Computed values

- Rb2LaReN4 (space group I-4): HSE (remark: doubtful: two programs disagree under PBEsol) lattice constant c 8.861 Å, shortest distance from N to its first shell of neighbours 1.817 Å, longest distance from N to its first shell of neighbours 1.817 Å
- TlAgPtF6 (space group P312): r²SCAN (remark: doubtful: two programs disagree under PBEsol) lattice constant c 5.227 Å